Computed values

[r²SCAN] charge-compensated Sr-doped tetragonal Hf0.5Zr0.5O2 (P42/nmc) with Sr on 3.12% of cation sites and vacancies on 1.56% of O sites, clamped to the polar phase's (111) plane at +3% biaxial strain, in its own lowest orientation, one quasi-random Zr16Hf15SrO63 cell (remark: not checked against measurements; the tetragonal cell is distorted, and is tetragonal only on average): mean optical permittivity = 4.74